Relaxed structures from a DFT study of Au on Mo's site at the ⟨100⟩ edge dislocation in Mo (Im-3m)

They can include metastable forms and reference structures, such as a clean host or a free molecule. Learned potentials proposed many of the starting structures, and made any amorphous part.

The defect in the dipole's cell (AuMo587), relaxed in PBEsol with the first 386 atoms held:
588
Lattice="33.1361 0 0 0.0801 30.9729 2.2131 0 0 8.8525" pbc="T T T"
Mo 2.434 0.115 2.214
Mo 5.752 0.269 2.214
Mo 12.323 0.321 2.215
Mo 9.05 0.395 2.215
Mo 0.67 2.172 2.214
Mo 3.99 2.324 2.214
Mo 14.122 2.3 2.215
Mo 7.349 2.524 2.214
Mo 10.694 2.629 2.215
Mo 28.83 4.128 2.214
Mo 15.973 4.303 2.215
Mo 32.056 4.253 2.214
Mo 2.166 4.386 2.214
Mo 5.458 4.538 2.214
Mo 12.685 4.525 2.216
Mo 8.857 4.796 2.215
Mo 24.039 6.228 2.215
Mo 20.884 6.273 2.215
Mo 27.196 6.273 2.215
Mo 17.724 6.394 2.215
Mo 30.359 6.372 2.214
Mo 0.39 6.494 2.215
Mo 3.573 6.622 2.215
Mo 11.289 6.626 2.218
Mo 14.548 6.554 2.215
Mo 6.757 6.777 2.215
Mo 19.416 8.543 2.215
Mo 22.511 8.459 2.215
Mo 25.614 8.457 2.215
Mo 28.721 8.528 2.214
Mo 31.82 8.642 2.214
Mo 16.344 8.687 2.215
Mo 1.76 8.773 2.214
Mo 13.34 8.846 2.216
Mo 4.787 8.926 2.214
Mo 7.712 9.121 2.216
Mo 10.466 9.086 2.216
Mo 21.018 10.728 2.215
Mo 24.078 10.677 2.214
Mo 27.144 10.715 2.214
Mo 30.202 10.817 2.214
Mo 17.98 10.856 2.215
Mo 0.104 10.951 2.214
Mo 14.979 11.032 2.215
Mo 3.113 11.105 2.214
Mo 12.019 11.245 2.215
Mo 6.087 11.284 2.215
Mo 9.059 11.44 2.216
Mo 22.566 12.93 2.214
Mo 25.606 12.921 2.214
Mo 19.54 13.039 2.215
Mo 28.644 13.005 2.214
Mo 31.664 13.139 2.214
Mo 16.539 13.212 2.215
Mo 1.531 13.295 2.214
Mo 13.554 13.409 2.215
Mo 4.524 13.46 2.214
Mo 7.526 13.598 2.215
Mo 10.556 13.59 2.215
Mo 24.084 15.144 2.214
Mo 21.055 15.217 2.214
Mo 27.115 15.193 2.214
Mo 30.127 15.33 2.214
Mo 18.055 15.391 2.215
Mo 33.128 15.487 2.214
Mo 2.993 15.645 2.214
Mo 15.066 15.583 2.214
Mo 6.005 15.781 2.215
Mo 9.036 15.83 2.215
Mo 12.066 15.757 2.214
Mo 31.589 17.68 2.214
Mo 1.456 17.835 2.215
Mo 13.58 17.935 2.214
Mo 4.477 17.969 2.215
Mo 10.555 18.044 2.214
Mo 7.514 18.054 2.215
Mo 33.016 20.023 2.215
Mo 2.918 20.157 2.215
Mo 12.102 20.246 2.214
Mo 5.977 20.26 2.215
Mo 9.043 20.297 2.214
Mo 1.3 22.333 2.214
Mo 4.4 22.446 2.214
Mo 7.506 22.517 2.214
Mo 10.61 22.515 2.213
Mo 2.761 24.602 2.214
Mo 5.925 24.702 2.214
Mo 9.081 24.747 2.214
Mo 1.064 26.721 2.214
Mo 4.29 26.847 2.214
Mo 7.504 26.938 2.214
Mo 10.705 26.945 2.214
Mo 2.599 28.945 2.214
Mo 5.874 29.08 2.214
Mo 9.124 29.161 2.214
Mo 0.778 0.038 4.427
Mo 4.091 0.192 4.427
Mo 7.407 0.346 4.428
Mo 10.68 0.395 4.428
Mo 32.161 2.1 4.427
Mo 2.322 2.247 4.427
Mo 5.661 2.414 4.427
Mo 12.339 2.514 4.428
Mo 9 2.595 4.428
Mo 30.44 4.188 4.428
Mo 0.538 4.319 4.428
Mo 14.342 4.405 4.428
Mo 3.791 4.456 4.427
Mo 7.144 4.661 4.428
Mo 10.455 4.899 4.429
Mo 22.459 6.238 4.428
Mo 25.615 6.241 4.428
Mo 19.301 6.326 4.428
Mo 28.774 6.317 4.427
Mo 31.938 6.432 4.428
Mo 16.128 6.475 4.428
Mo 1.97 6.557 4.427
Mo 12.932 6.615 4.43
Mo 5.148 6.69 4.428
Mo 8.415 6.878 4.427
Mo 24.06 8.447 4.428
Mo 20.96 8.493 4.428
Mo 27.167 8.486 4.428
Mo 17.872 8.609 4.428
Mo 30.271 8.582 4.427
Mo 0.225 8.705 4.427
Mo 3.281 8.844 4.428
Mo 14.824 8.769 4.429
Mo 11.86 8.926 4.429
Mo 6.259 9.002 4.428
Mo 9.098 9.301 4.43
Mo 22.546 10.692 4.428
Mo 25.611 10.685 4.427
Mo 19.496 10.786 4.428
Mo 28.675 10.76 4.427
Mo 16.474 10.94 4.428
Mo 31.725 10.88 4.427
Mo 1.613 11.026 4.427
Mo 13.495 11.123 4.428
Mo 4.602 11.191 4.428
Mo 7.555 11.398 4.428
Mo 10.557 11.389 4.429
Mo 24.086 12.912 4.427
Mo 21.05 12.973 4.428
Mo 27.127 12.953 4.427
Mo 18.036 13.118 4.428
Mo 30.156 13.068 4.427
Mo 0.031 13.216 4.427
Mo 15.046 13.31 4.428
Mo 3.028 13.378 4.427
Mo 6.022 13.54 4.428
Mo 12.062 13.508 4.428
Mo 9.043 13.622 4.428
Mo 22.567 15.163 4.427
Mo 25.603 15.153 4.427
Mo 19.554 15.298 4.428
Mo 28.623 15.259 4.427
Mo 31.628 15.407 4.428
Mo 16.56 15.487 4.427
Mo 1.492 15.567 4.427
Mo 4.498 15.715 4.428
Mo 13.567 15.676 4.427
Mo 7.518 15.821 4.428
Mo 10.553 15.811 4.428
Mo 30.093 17.596 4.428
Mo 33.089 17.759 4.428
Mo 2.965 17.906 4.428
Mo 15.084 17.856 4.427
Mo 5.994 18.022 4.428
Mo 12.071 18.002 4.427
Mo 9.035 18.062 4.428
Mo 31.508 19.949 4.428
Mo 1.396 20.094 4.428
Mo 4.446 20.214 4.428
Mo 7.51 20.289 4.427
Mo 10.575 20.283 4.427
Mo 32.895 22.269 4.428
Mo 2.85 22.392 4.428
Mo 5.954 22.488 4.427
Mo 9.06 22.527 4.427
Mo 12.161 22.481 4.427
Mo 1.182 24.542 4.427
Mo 4.346 24.657 4.427
Mo 7.506 24.734 4.427
Mo 10.661 24.736 4.427
Mo 2.68 26.786 4.427
Mo 5.898 26.898 4.427
Mo 9.107 26.956 4.427
Mo 0.96 28.874 4.427
Mo 4.24 29.016 4.427
Mo 7.503 29.132 4.427
Mo 10.745 29.151 4.428
Mo 32.342 30.936 4.427
Mo 2.434 0.115 6.641
Mo 5.753 0.269 6.64
Mo 12.323 0.321 6.641
Mo 9.05 0.395 6.641
Mo 0.67 2.172 6.641
Mo 3.99 2.324 6.64
Mo 14.122 2.3 6.641
Mo 7.349 2.524 6.641
Mo 10.694 2.629 6.641
Mo 28.83 4.128 6.641
Mo 15.973 4.303 6.641
Mo 32.056 4.253 6.641
Mo 2.166 4.386 6.641
Mo 5.458 4.538 6.64
Mo 12.685 4.525 6.642
Mo 8.857 4.797 6.641
Mo 24.039 6.228 6.641
Mo 20.884 6.273 6.641
Mo 27.196 6.273 6.641
Mo 17.724 6.394 6.641
Mo 30.359 6.372 6.64
Mo 0.39 6.494 6.641
Mo 3.573 6.622 6.641
Mo 11.289 6.626 6.643
Mo 14.548 6.554 6.642
Mo 6.757 6.777 6.641
Mo 19.416 8.543 6.641
Mo 22.511 8.459 6.641
Mo 25.614 8.457 6.641
Mo 28.721 8.528 6.641
Mo 31.82 8.642 6.64
Mo 16.344 8.687 6.642
Mo 1.76 8.773 6.64
Mo 13.34 8.846 6.643
Mo 4.787 8.926 6.641
Mo 7.712 9.121 6.642
Mo 10.466 9.086 6.643
Mo 21.018 10.728 6.641
Mo 24.078 10.677 6.641
Mo 27.144 10.715 6.64
Mo 30.202 10.817 6.64
Mo 17.98 10.856 6.641
Mo 0.104 10.951 6.64
Mo 14.979 11.032 6.641
Mo 3.113 11.105 6.64
Mo 12.019 11.245 6.641
Mo 6.087 11.284 6.641
Mo 9.059 11.44 6.642
Mo 22.566 12.93 6.641
Mo 25.606 12.921 6.64
Mo 19.54 13.039 6.641
Mo 28.644 13.005 6.64
Mo 31.664 13.139 6.64
Mo 16.539 13.212 6.641
Mo 1.531 13.295 6.64
Mo 13.554 13.409 6.641
Mo 4.524 13.46 6.64
Mo 7.526 13.598 6.641
Mo 10.556 13.59 6.641
Mo 24.084 15.144 6.64
Mo 21.055 15.217 6.64
Mo 27.115 15.193 6.64
Mo 30.127 15.33 6.64
Mo 18.055 15.391 6.641
Mo 33.128 15.487 6.64
Mo 2.993 15.645 6.641
Mo 15.066 15.583 6.64
Mo 6.005 15.781 6.641
Mo 9.036 15.83 6.641
Mo 12.066 15.757 6.641
Mo 31.589 17.68 6.641
Mo 1.456 17.835 6.641
Mo 13.58 17.935 6.64
Mo 4.477 17.969 6.641
Mo 10.555 18.044 6.64
Mo 7.514 18.054 6.641
Mo 33.016 20.023 6.641
Mo 2.918 20.157 6.641
Mo 12.102 20.246 6.64
Mo 5.977 20.26 6.641
Mo 9.043 20.297 6.64
Mo 1.3 22.333 6.641
Mo 4.4 22.446 6.641
Mo 7.506 22.517 6.64
Mo 10.61 22.515 6.64
Mo 2.761 24.602 6.641
Mo 5.925 24.702 6.64
Mo 9.081 24.747 6.64
Mo 1.064 26.721 6.64
Mo 4.29 26.847 6.64
Mo 7.504 26.938 6.64
Mo 10.705 26.945 6.64
Mo 2.599 28.945 6.64
Mo 5.874 29.08 6.64
Mo 9.124 29.161 6.64
Mo 0.778 0.038 8.854
Mo 4.091 0.192 8.854
Mo 7.407 0.346 8.854
Mo 10.68 0.395 8.855
Mo 32.161 2.1 8.854
Mo 2.322 2.247 8.854
Mo 5.661 2.414 8.854
Mo 12.339 2.514 8.855
Mo 9 2.595 8.855
Mo 30.44 4.188 8.854
Mo 0.538 4.319 8.854
Mo 14.341 4.405 8.855
Mo 3.791 4.456 8.854
Mo 7.144 4.661 8.855
Mo 10.456 4.897 8.856
Mo 22.459 6.238 8.855
Mo 25.615 6.241 8.855
Mo 19.301 6.326 8.855
Mo 28.774 6.317 8.854
Mo 31.938 6.432 8.855
Mo 16.128 6.475 8.855
Mo 1.97 6.557 8.854
Mo 12.932 6.615 8.857
Mo 5.148 6.69 8.855
Mo 8.415 6.878 8.854
Mo 24.06 8.447 8.855
Mo 20.96 8.493 8.855
Mo 27.167 8.486 8.854
Mo 17.872 8.609 8.855
Mo 30.271 8.582 8.854
Mo 0.225 8.705 8.854
Mo 3.281 8.844 8.854
Mo 14.824 8.769 8.856
Mo 11.86 8.926 8.856
Mo 6.259 9.002 8.855
Mo 9.098 9.301 8.856
Mo 22.546 10.692 8.854
Mo 25.611 10.685 8.854
Mo 19.496 10.786 8.855
Mo 28.675 10.76 8.854
Mo 16.474 10.94 8.855
Mo 31.725 10.88 8.854
Mo 1.613 11.026 8.854
Mo 13.495 11.123 8.855
Mo 4.602 11.192 8.854
Mo 7.555 11.398 8.854
Mo 10.557 11.389 8.855
Mo 24.086 12.912 8.854
Mo 21.05 12.973 8.854
Mo 27.127 12.953 8.854
Mo 18.036 13.118 8.855
Mo 30.156 13.068 8.854
Mo 0.031 13.216 8.854
Mo 15.046 13.31 8.855
Mo 3.028 13.378 8.854
Mo 6.022 13.54 8.855
Mo 12.062 13.508 8.855
Mo 9.043 13.622 8.855
Mo 22.567 15.163 8.854
Mo 25.603 15.153 8.854
Mo 19.554 15.298 8.854
Mo 28.623 15.259 8.854
Mo 31.628 15.407 8.854
Mo 16.56 15.487 8.854
Mo 1.492 15.567 8.854
Mo 4.498 15.715 8.855
Mo 13.567 15.676 8.854
Mo 7.518 15.821 8.855
Mo 10.553 15.811 8.854
Mo 30.093 17.596 8.855
Mo 33.089 17.759 8.855
Mo 2.965 17.906 8.854
Mo 15.084 17.856 8.854
Mo 5.994 18.022 8.855
Mo 12.071 18.002 8.854
Mo 9.035 18.062 8.854
Mo 31.508 19.949 8.854
Mo 1.396 20.094 8.855
Mo 4.446 20.214 8.854
Mo 7.51 20.289 8.854
Mo 10.575 20.283 8.854
Mo 32.895 22.269 8.854
Mo 2.85 22.392 8.854
Mo 5.954 22.488 8.854
Mo 9.06 22.527 8.854
Mo 12.161 22.481 8.854
Mo 1.182 24.542 8.854
Mo 4.346 24.657 8.854
Mo 7.506 24.734 8.854
Mo 10.661 24.736 8.853
Mo 2.68 26.786 8.854
Mo 5.898 26.898 8.854
Mo 9.107 26.956 8.854
Mo 0.96 28.874 8.854
Mo 4.24 29.016 8.854
Mo 7.503 29.132 8.854
Mo 10.745 29.151 8.854
Mo 32.342 30.936 8.854
Mo 15.671 0.067 2.215
Mo 23.994 1.794 2.214
Mo 20.76 1.858 2.214
Mo 27.242 1.891 2.215
Mo 30.521 2.03 2.214
Mo 17.475 2.063 2.214
Mo 22.416 4.021 2.215
Mo 25.614 4.031 2.215
Mo 19.21 4.13 2.215
Mo 22.565 17.391 2.213
Mo 25.591 17.38 2.214
Mo 28.594 17.513 2.215
Mo 19.569 17.569 2.213
Mo 16.583 17.763 2.215
Mo 24.06 19.551 2.211
Mo 21.101 19.739 2.212
Mo 27.031 19.693 2.213
Mo 18.142 19.944 2.214
Mo 30.007 19.866 2.215
Mo 15.141 20.115 2.214
Mo 22.648 21.905 2.211
Mo 25.409 21.861 2.213
Mo 28.341 22.043 2.216
Mo 19.778 22.149 2.211
Mo 31.364 22.198 2.214
Mo 16.771 22.284 2.215
Mo 13.702 22.428 2.214
Mo 26.398 24.19 2.21
Mo 21.825 24.345 2.235
Mo 29.567 24.346 2.213
Mo 18.54 24.426 2.212
Mo 32.737 24.478 2.214
Mo 15.381 24.577 2.215
Mo 12.23 24.7 2.214
Mo 24.333 26.145 2.2
Mo 27.704 26.429 2.216
Mo 20.386 26.461 2.213
Mo 30.968 26.587 2.215
Mo 17.115 26.672 2.214
Mo 13.902 26.842 2.215
Mo 22.45 28.274 2.175
Mo 25.806 28.439 2.212
Mo 18.954 28.678 2.217
Mo 29.15 28.654 2.216
Mo 32.456 28.803 2.214
Mo 15.634 28.915 2.214
Mo 12.36 29.103 2.215
Mo 24.071 30.546 2.211
Mo 20.801 30.628 2.223
Mo 27.37 30.703 2.217
Mo 17.436 30.915 2.215
Mo 30.689 30.862 2.215
Mo 13.979 0.2 4.427
Mo 22.376 1.803 4.425
Mo 25.614 1.835 4.428
Mo 19.119 1.956 4.425
Mo 28.879 1.96 4.427
Mo 15.803 2.176 4.427
Mo 24.011 4.01 4.428
Mo 20.814 4.061 4.429
Mo 27.219 4.075 4.426
Mo 17.586 4.215 4.427
Mo 24.076 17.359 4.427
Mo 27.096 17.436 4.427
Mo 21.06 17.471 4.427
Mo 18.078 17.665 4.427
Mo 22.563 19.597 4.427
Mo 25.561 19.588 4.427
Mo 28.518 19.779 4.428
Mo 19.629 19.86 4.427
Mo 16.648 20.034 4.427
Mo 13.624 20.187 4.427
Mo 24.018 21.701 4.426
Mo 26.866 21.968 4.427
Mo 21.258 22.079 4.426
Mo 29.844 22.125 4.428
Mo 18.295 22.208 4.426
Mo 15.245 22.362 4.427
Mo 24.754 24.1 4.429
Mo 27.993 24.275 4.427
Mo 20.177 24.388 4.424
Mo 31.158 24.414 4.428
Mo 16.974 24.498 4.427
Mo 13.811 24.646 4.427
Mo 22.728 26.032 4.425
Mo 26.035 26.312 4.428
Mo 29.345 26.515 4.428
Mo 18.734 26.577 4.426
Mo 32.59 26.654 4.427
Mo 15.516 26.761 4.427
Mo 12.302 26.906 4.428
Mo 24.129 28.344 4.427
Mo 20.799 28.417 4.426
Mo 27.472 28.557 4.428
Mo 30.807 28.729 4.428
Mo 17.297 28.805 4.427
Mo 13.995 29.017 4.428
Mo 22.444 30.526 4.427
Mo 25.714 30.616 4.427
Mo 19.144 30.768 4.427
Mo 29.031 30.782 4.428
Mo 15.667 0.071 6.641
Mo 23.993 1.795 6.641
Mo 20.759 1.854 6.64
Mo 27.246 1.895 6.641
Mo 30.522 2.03 6.641
Mo 17.472 2.065 6.641
Mo 22.416 4.02 6.641
Mo 25.614 4.033 6.641
Mo 19.209 4.13 6.641
Mo 22.565 17.391 6.641
Mo 25.591 17.381 6.641
Mo 28.594 17.513 6.642
Mo 19.569 17.569 6.64
Mo 16.583 17.763 6.639
Mo 24.06 19.551 6.642
Mo 21.101 19.74 6.641
Mo 27.031 19.693 6.641
Mo 18.142 19.944 6.639
Mo 30.007 19.865 6.641
Mo 15.141 20.115 6.64
Mo 22.648 21.906 6.641
Mo 25.411 21.86 6.64
Mo 28.341 22.043 6.639
Mo 19.779 22.149 6.639
Mo 31.364 22.198 6.641
Mo 16.771 22.284 6.638
Mo 13.702 22.428 6.64
Mo 26.4 24.19 6.645
Mo 21.825 24.345 6.612
Mo 29.568 24.346 6.641
Mo 18.54 24.426 6.64
Mo 32.736 24.478 6.641
Mo 15.381 24.577 6.638
Mo 12.23 24.7 6.641
Mo 27.704 26.428 6.639
Mo 20.386 26.462 6.636
Mo 30.968 26.587 6.639
Mo 17.115 26.672 6.64
Mo 13.902 26.842 6.64
Mo 25.808 28.439 6.643
Mo 18.955 28.678 6.636
Mo 29.15 28.654 6.64
Mo 32.456 28.803 6.641
Mo 15.633 28.915 6.641
Mo 12.36 29.103 6.641
Mo 24.071 30.546 6.643
Mo 20.801 30.627 6.632
Mo 27.371 30.703 6.639
Mo 17.436 30.915 6.639
Mo 30.689 30.862 6.64
Mo 24.339 26.148 6.657
Mo 22.451 28.274 6.679
Mo 13.979 0.2 8.854
Mo 22.377 1.803 8.856
Mo 25.614 1.835 8.854
Mo 19.12 1.956 8.856
Mo 28.879 1.959 8.855
Mo 15.803 2.176 8.855
Mo 24.011 4.01 8.854
Mo 20.813 4.061 8.853
Mo 27.219 4.075 8.855
Mo 17.586 4.214 8.855
Mo 24.076 17.36 8.853
Mo 27.095 17.436 8.853
Mo 21.06 17.47 8.853
Mo 18.075 17.665 8.853
Mo 22.567 19.604 8.853
Mo 25.558 19.589 8.854
Mo 28.517 19.777 8.854
Mo 19.629 19.859 8.853
Mo 16.647 20.031 8.853
Mo 13.624 20.187 8.853
Mo 24.02 21.729 8.852
Mo 26.865 21.969 8.853
Mo 21.247 22.065 8.852
Mo 29.843 22.123 8.854
Mo 18.287 22.199 8.852
Mo 15.243 22.36 8.853
Mo 24.711 24.181 8.852
Mo 28.002 24.269 8.853
Mo 20.149 24.377 8.851
Mo 31.161 24.413 8.854
Mo 16.973 24.493 8.853
Mo 13.81 24.646 8.853
Au 22.421 26.098 8.851
Mo 26.096 26.317 8.854
Mo 29.353 26.517 8.854
Mo 18.711 26.576 8.852
Mo 32.591 26.655 8.854
Mo 15.515 26.76 8.853
Mo 12.302 26.905 8.854
Mo 24.19 28.358 8.854
Mo 20.678 28.491 8.853
Mo 27.497 28.566 8.854
Mo 30.809 28.73 8.854
Mo 17.29 28.808 8.853
Mo 13.995 29.017 8.854
Mo 22.437 30.548 8.853
Mo 25.73 30.628 8.854
Mo 19.122 30.787 8.853
Mo 29.034 30.789 8.854
